Calculated properties

Calculations on O_S-V_Mo in molybdenite (moly disulfide) in P6_3/mmc, no. 194 (2H polytype, at the measured lattice, charge -2, atom: Mo with 1 O at 1.91 Å and 5 S at 2.35 to 2.45 Å, 1.9 Å from the defect) with PBEsol ΔSCF on r²SCAN geometries (remark: such values missed their lab check, which had only other elements) yield a Mo 3d core-level shift relative to the perfect crystal of -0.48 eV.